Simulation summary

* tetragonal iron vanadium selenide (FeVSe$_2$) in P$\bar{4}$m2: r²SCAN+rVV10 stiffness coefficient c$_{11}$ 68.1 GPa, stiffness coefficient c$_{12}$ 41.1 GPa, stiffness coefficient c$_{13}$ 11.6 GPa, stiffness coefficient c$_{33}$ 34.0 GPa, stiffness coefficient c$_{44}$ 12.9 GPa, stiffness coefficient c$_{66}$ 53.0 GPa
* monoclinic Ba-Au-In compound BaAu$_2$In$_5$ in C2/m: DFT-r2SCAN stiffness coefficient c$_{44}$ 27.9 GPa, stiffness coefficient c$_{55}$ 19.4 GPa, stiffness coefficient c$_{66}$ 23.4 GPa, stiffness coefficient c$_{15}$ 8.0 GPa, stiffness coefficient c$_{25}$ -2.8 GPa, stiffness coefficient c$_{35}$ -6.9 GPa
* SrAg2FeF8 in P2/m: r²SCAN+U stiffness coefficient c$_{46}$ -3.0 GPa
* cubic chromium silicide (CrSi) in P2$_1$3: DFT-r2SCAN stiffness coefficient c$_{11}$ 326 GPa, stiffness coefficient c$_{12}$ 76.5 GPa, stiffness coefficient c$_{44}$ 106 GPa
* rhombohedral Ba-Ca-Mg compound Ba$_2$Ca$_2$Mg$_{15}$ in R$\bar{3}$m: DFT-r2SCAN stiffness coefficient c$_{11}$ 58.0 GPa, stiffness coefficient c$_{12}$ 17.3 GPa, stiffness coefficient c$_{13}$ 13.8 GPa, stiffness coefficient c$_{33}$ 57.6 GPa, stiffness coefficient c$_{44}$ 17.4 GPa, stiffness coefficient c$_{14}$ -2.7 GPa
* monoclinic silver tantalum fluoride (Ag$_3$TaF$_8$) in C2/c: DFT-r2SCAN stiffness coefficient c$_{11}$ 80.4 GPa, stiffness coefficient c$_{12}$ 51.5 GPa, stiffness coefficient c$_{13}$ 63.8 GPa, stiffness coefficient c$_{22}$ 57.0 GPa, stiffness coefficient c$_{23}$ 64.5 GPa, stiffness coefficient c$_{33}$ 92.2 GPa
* orthorhombic Zr$_3$BTe in Cmcm: DFT-r2SCAN stiffness coefficient c$_{11}$ 231 GPa, stiffness coefficient c$_{12}$ 82.5 GPa, stiffness coefficient c$_{13}$ 73.7 GPa, stiffness coefficient c$_{22}$ 155 GPa, stiffness coefficient c$_{23}$ 87.6 GPa, stiffness coefficient c$_{33}$ 249 GPa
* monoclinic Y$_6$CO$_2$N$_3$ in C2/m: DFT-r2SCAN stiffness coefficient c$_{46}$ 4.3 GPa
* CaLa2HfP4 in P2/m: DFT-r2SCAN stiffness coefficient c$_{46}$ 17.1 GPa
* Ca5Mg4Rh4 in I4/m: DFT-r2SCAN stiffness coefficient c$_{11}$ 80.1 GPa, stiffness coefficient c$_{12}$ 41.2 GPa, stiffness coefficient c$_{13}$ 42.4 GPa, stiffness coefficient c$_{33}$ 76.5 GPa, stiffness coefficient c$_{44}$ 30.2 GPa, stiffness coefficient c$_{66}$ 31.5 GPa
* orthorhombic La$_3$P$_2$S in Immm: r²SCAN+rVV10 stiffness coefficient c$_{44}$ 33.6 GPa, stiffness coefficient c$_{55}$ 80.5 GPa, stiffness coefficient c$_{66}$ 34.1 GPa
* triclinic KHSeO$_3$ in P$\bar{1}$: DFT-r2SCAN stiffness coefficient c$_{44}$ 14.6 GPa, stiffness coefficient c$_{55}$ 17.6 GPa, stiffness coefficient c$_{66}$ 16.0 GPa, stiffness coefficient c$_{14}$ 1.2 GPa, stiffness coefficient c$_{15}$ 0.8 GPa, stiffness coefficient c$_{16}$ 2.6 GPa
* triclinic AlSb$_2$Se$_2$Cl$_4$ in P$\bar{1}$: r²SCAN+rVV10 stiffness coefficient c$_{44}$ 10.1 GPa, stiffness coefficient c$_{55}$ 4.0 GPa, stiffness coefficient c$_{66}$ 5.2 GPa, stiffness coefficient c$_{14}$ -0.1 GPa, stiffness coefficient c$_{15}$ 0.7 GPa, stiffness coefficient c$_{16}$ -0.8 GPa
* Mg14ZnCoO16 in Pmmm: r²SCAN+U stiffness coefficient c$_{44}$ 146 GPa, stiffness coefficient c$_{55}$ 146 GPa, stiffness coefficient c$_{66}$ 147 GPa
* monoclinic SnP$_2$O$_7$ in P2$_1$/c: DFT-r2SCAN stiffness coefficient c$_{46}$ -10.8 GPa
* rhombohedral bismuth zinc manganese oxide (Bi$_2$ZnMnO$_6$) in R3: r²SCAN+U stiffness coefficient c$_{15}$ 12.1 GPa
* tetragonal Mg-Hf-Rh compound MgHf$_2$Rh$_2$ in P4/mbm: DFT-r2SCAN stiffness coefficient c$_{11}$ 182 GPa, stiffness coefficient c$_{12}$ 131 GPa, stiffness coefficient c$_{13}$ 104 GPa, stiffness coefficient c$_{33}$ 249 GPa, stiffness coefficient c$_{44}$ 44.5 GPa, stiffness coefficient c$_{66}$ 53.1 GPa
* orthorhombic ZrMo$_3$B$_2$C$_2$ in Amm2: DFT-r2SCAN stiffness coefficient c$_{11}$ 526 GPa, stiffness coefficient c$_{12}$ 188 GPa, stiffness coefficient c$_{13}$ 148 GPa, stiffness coefficient c$_{22}$ 518 GPa, stiffness coefficient c$_{23}$ 149 GPa, stiffness coefficient c$_{33}$ 599 GPa
* hexagonal Th-Cd compound ThCd$_2$ in P6/mmm: DFT-r2SCAN stiffness coefficient c$_{11}$ 135 GPa, stiffness coefficient c$_{12}$ 46.0 GPa, stiffness coefficient c$_{13}$ 49.3 GPa, stiffness coefficient c$_{33}$ 93.4 GPa, stiffness coefficient c$_{44}$ 38.5 GPa
* monoclinic magnesium beryllium sulfide (MgBeS$_2$) in Cm: DFT-r2SCAN stiffness coefficient c$_{11}$ 137 GPa, stiffness coefficient c$_{12}$ 32.6 GPa, stiffness coefficient c$_{13}$ 56.9 GPa, stiffness coefficient c$_{22}$ 129 GPa, stiffness coefficient c$_{23}$ 50.6 GPa, stiffness coefficient c$_{33}$ 132 GPa
* triclinic barium molybdenum oxide (Ba$_2$MoO$_5$) in P1: DFT-r2SCAN stiffness coefficient c$_{11}$ 63.6 GPa, stiffness coefficient c$_{12}$ 37.4 GPa, stiffness coefficient c$_{13}$ 27.6 GPa, stiffness coefficient c$_{22}$ 58.1 GPa, stiffness coefficient c$_{23}$ 35.8 GPa, stiffness coefficient c$_{33}$ 62.5 GPa
* C7H3AgN2O6 in P21/c: r²SCAN+rVV10 stiffness coefficient c$_{44}$ 10.2 GPa, stiffness coefficient c$_{55}$ 27.4 GPa, stiffness coefficient c$_{66}$ 8.6 GPa, stiffness coefficient c$_{15}$ 12.0 GPa, stiffness coefficient c$_{25}$ -3.3 GPa, stiffness coefficient c$_{35}$ 36.9 GPa
* monoclinic rhodium platinum germanide (Rh$_2$PtGe$_4$) in C2/m: DFT-r2SCAN stiffness coefficient c$_{46}$ 8.4 GPa
* orthorhombic Y-Pt-Zn compound YPtZn in Pnma: DFT-r2SCAN stiffness coefficient c$_{11}$ 155 GPa, stiffness coefficient c$_{12}$ 103 GPa, stiffness coefficient c$_{13}$ 70.8 GPa, stiffness coefficient c$_{22}$ 143 GPa, stiffness coefficient c$_{23}$ 113 GPa, stiffness coefficient c$_{33}$ 155 GPa
* triclinic C$_{14}$H$_{22}$CoN$_4$O$_{10}$ in P$\bar{1}$: r²SCAN+rVV10 stiffness coefficient c$_{11}$ 21.4 GPa, stiffness coefficient c$_{12}$ 14.3 GPa, stiffness coefficient c$_{13}$ 11.9 GPa, stiffness coefficient c$_{22}$ 40.2 GPa, stiffness coefficient c$_{23}$ 13.4 GPa, stiffness coefficient c$_{33}$ 37.8 GPa
* monoclinic Pt$_8$GeSi$_2$ in C2/m: DFT-r2SCAN stiffness coefficient c$_{11}$ 266 GPa, stiffness coefficient c$_{12}$ 186 GPa, stiffness coefficient c$_{13}$ 171 GPa, stiffness coefficient c$_{22}$ 294 GPa, stiffness coefficient c$_{23}$ 144 GPa, stiffness coefficient c$_{33}$ 314 GPa
* cubic Zr$_3$GeTe$_3$ in I4$_1$32: r²SCAN+rVV10 stiffness coefficient c$_{11}$ 166 GPa, stiffness coefficient c$_{12}$ 20.2 GPa, stiffness coefficient c$_{44}$ 33.9 GPa
* monoclinic yttrium chloride (YCl$_3$) in C2/m: r²SCAN+rVV10 stiffness coefficient c$_{44}$ 5.0 GPa, stiffness coefficient c$_{55}$ 5.1 GPa, stiffness coefficient c$_{66}$ 5.8 GPa, stiffness coefficient c$_{15}$ -0.2 GPa, stiffness coefficient c$_{25}$ -0.7 GPa, stiffness coefficient c$_{35}$ -0.6 GPa
* triclinic RhSi$_3$As$_2$ in P1: DFT-r2SCAN stiffness coefficient c$_{45}$ -11.0 GPa, stiffness coefficient c$_{46}$ -16.7 GPa, stiffness coefficient c$_{56}$ 1.8 GPa
* tetragonal Sr-La-In compound SrLa$_4$In$_5$ in P4/mmm: DFT-r2SCAN stiffness coefficient c$_{11}$ 57.2 GPa, stiffness coefficient c$_{12}$ 39.9 GPa, stiffness coefficient c$_{13}$ 39.6 GPa, stiffness coefficient c$_{33}$ 58.0 GPa, stiffness coefficient c$_{44}$ 35.3 GPa, stiffness coefficient c$_{66}$ 38.8 GPa
* cubic Sr-La-Pt compound SrLaPt$_4$ in F$\bar{4}$3m: DFT-r2SCAN stiffness coefficient c$_{11}$ 203 GPa, stiffness coefficient c$_{12}$ 115 GPa, stiffness coefficient c$_{44}$ 65.6 GPa
* Sc3Pd7Si4 in C2/m: DFT-r2SCAN stiffness coefficient c$_{11}$ 221 GPa, stiffness coefficient c$_{12}$ 121 GPa, stiffness coefficient c$_{13}$ 113 GPa, stiffness coefficient c$_{22}$ 202 GPa, stiffness coefficient c$_{23}$ 128 GPa, stiffness coefficient c$_{33}$ 232 GPa